[DFT-r2SCAN] orthorhombic TmRhGe (thulium rhodium germanide) in Pnma, No. 62, (1 0 0) surface plane, terminated by Rh over Ge: work function = 4.8 eV
[DFT-r2SCAN] ZrTi3Sb4 in R3, (01-12) surface, ending in Sb over TiSb: work function = 4.4 eV
[DFT-r2SCAN] orthorhombic YCo2AsN in Cmcm, No. 63, (1 1 2) surface plane, terminated by CoAs over YCo: work function = 3.9 eV
[DFT-r2SCAN] tetragonal intermetallic Sc2CuAu3 in P4mm, No. 99, (1 0 0) surface plane, terminated by half a plane of ScCuAu over ScAu2: work function = 3.6 eV
[DFT-r2SCAN] tetragonal Ni12P5, (1 0 1) surface plane, terminated by P over Ni: work function = 5.0 eV
[DFT-r2SCAN] tetragonal YMnRuSi2 (yttrium manganese ruthenium silicide) in I-4m2, No. 119, (1 0 3) surface plane, terminated by Ru over Si: work function = 4.2 eV
[DFT-r2SCAN] Mg15Si in P-6m2, (0001) surface, ending in 3 Mg over Mg: work function = 3.9 eV
[DFT-r2SCAN] orthorhombic intermetallic Fe5Ni3 in Cmmm, No. 65, (1 1 0) surface plane, terminated by half a plane of FeNi over Fe: work function = 4.3 eV
[DFT-r2SCAN] tetragonal intermetallic ZrGa in I41/amd, No. 141, (1 0 1) surface plane, terminated by Ga over Zr and Ga: work function = 3.8 eV
[DFT-r2SCAN] Au2P3 in C2/m, (010) surface, ending in half a plane of P over Au: work function = 5.4 eV
[DFT-r2SCAN] half-Heusler YbPtSb, (1 1 1) surface plane, terminated by Yb over Pt: work function = 2.3 eV
[DFT-r2SCAN] Sr2CaAg2Al7 in R-3m, (0001) surface, ending in Al over Sr: work function = 3.3 eV
[DFT-r2SCAN] rhombohedral CoNiSi4 (cobalt nickel silicide) in R-3m, No. 166, (01-12) surface plane, terminated by 2 Si over CoNi: work function = 5.0 eV
[DFT-r2SCAN] cubic MgSi23 (magnesium silicide) in Pm-3n, No. 223, (1 1 0) surface plane, terminated by Si over Si and 2 Si: work function = 4.2 eV
[DFT-r2SCAN] SrAuAl4Ge2 in R-3m, (10-11) surface, ending in Sr over Al: work function = 2.9 eV
[r²SCAN+rVV10] orthorhombic NbNiTe5 (niobium nickel telluride) in Cmcm, No. 63, (0 2 1) surface plane, terminated by Te over Te, Ni and Te: work function = 5.1 eV
[DFT-r2SCAN] Mo4Co2C in Fd-3m, (110) surface, ending in Co over Mo3Co2C: work function = 4.4 eV
[DFT-r2SCAN] tetragonal tantalum arsenide (TaAs) in I41md, No. 109, (1 0 1) surface plane, terminated by half a plane of As over As and Ta: work function = 5.2 eV
[DFT-r2SCAN] FeB-type MnB in Pnma, (210) surface, ending in B over Mn: work function = 4.9 eV
[DFT-r2SCAN] orthorhombic YRh3O6 (yttrium rhodium oxide) in Cmmm, No. 65, (1 0 0) surface plane, terminated by YRhO2 over 2 O: work function = 4.6 eV
[DFT-r2SCAN] Rh2MnAl in Fm-3m, (111) surface, ending in Mn over Rh: work function = 3.9 eV
[DFT-r2SCAN] Pd5ZnP in P4/mmm, (001) surface, ending in PdZn over 2 Pd: work function = 4.4 eV
[DFT-r2SCAN] HfIn in P4/mmm, (001) surface, ending in Hf over In: work function = 4.3 eV
[DFT-r2SCAN] tetragonal Heusler Rh2FeSn, (1 0 1) surface plane, terminated by half a plane of Fe over Rh: work function = 4.0 eV